crystal  space group  functional  result
KMg₃PdAs₃O₁₂  C2/c, #15  HSE06  calculated E_g (direct) 3.25 eV; calculated electronic band gap E_g with SOC included 3.20 eV
BaCa2PtO5  Immm  HSE06  calculated E_g (direct) 2.39 eV; calculated electronic band gap E_g with SOC included 1.59 eV; calculated minimum vertical band gap in the presence of SOC 2.43 eV
SnFe₂Br₆Cl₂  P3̄, #147  HSE06  calculated E_g (direct) 2.26 eV; calculated electronic band gap E_g with SOC included 2.04 eV
PuRbGe₂Cl₈  P1̄, #2  HSE06  calculated E_g (direct) 3.36 eV
C7H7Cl2CuN7  P-1  HSE06  calculated E_g (direct) 2.97 eV
Ag₂NaPSe₄  I4̄2m, #121  HSE06  calculated E_g (direct) 1.84 eV; calculated electronic band gap E_g with SOC included 1.40 eV
CeI₂F  P6₃/mmc, #194  r2SCAN+rVV10  calculated E_g (direct) 0.93 eV; calculated electronic band gap E_g with SOC included 0.87 eV
GaSr₂GeAs  P2₁/m, #11  HSE06  calculated E_g (direct) 0.75 eV; calculated electronic band gap E_g with SOC included 0.28 eV; calculated minimum vertical band gap in the presence of SOC 0.75 eV
UTiSe4  P2/m  HSE06  calculated E_g (direct) 0.85 eV
AlAgSi₂O₆  C2/c, #15  HSE06  calculated E_g (direct) 4.49 eV; calculated electronic band gap E_g with SOC included 4.15 eV
C₈H₁₂IN₃  P1̄, #2  HSE06  calculated E_g (direct) 4.52 eV; calculated electronic band gap E_g with SOC included 4.22 eV; calculated minimum vertical band gap in the presence of SOC 4.27 eV
Li2UPuF8  I-4  HSE06  calculated E_g (direct) 1.62 eV
Ti₃O₃N₂  Cmcm, #63  GW (G0W0@r2SCAN)  calculated E_g (direct) 2.89 eV; QP weight at the VBM 0.74; spectral weight of the quasiparticle peak at the CBM 0.73
MnZn₂F₆  R3, #146  r2SCAN+U  calculated E_g (direct) 2.82 eV
Cd2PdBr8  C2/m  HSE06  calculated E_g (direct) 1.74 eV; calculated electronic band gap E_g with SOC included 1.49 eV; calculated minimum vertical band gap in the presence of SOC 1.63 eV
C₈H₂₀Cl₃NPd  C2/m, #12  HSE06  calculated E_g (direct) 3.38 eV; calculated electronic band gap E_g with SOC included 3.32 eV